{"formula": "CsYIn2Br6", "sg": "R3", "case": "chlorine-on-bromine substitution (site 1 of 2), 1/18 substitution", "xc": "PBEsol", "a-axis lattice constant [Å]": 8.003, "cell length c [Å]": 21.00, "average distance from the dopant atom to the nearest neighboring atom [Å]": 2.582, "relative change in volume per atom [%]": -0.629}
{"formula": "La2AsSe", "sg": "Pmmn", "case": "neutral lanthanum vacancy (next to 2 As and 4 Se), 32 atoms per supercell", "xc": "EV93", "D(E) averaged from about 0.4 eV below to about 0.4 eV above E_F [states/eV per atom]": 0.356}